compound  space group  system  theory  mixing energy [meV/atom]  interaction parameter [eV per shared site]  density [g/cm³]  volume above Vegard's law [%]
Mg(V0.875Al0.125)2O4  I41/a, No. 88  random solid solution  r²SCAN+U  5.3  0.170  4.15  0.1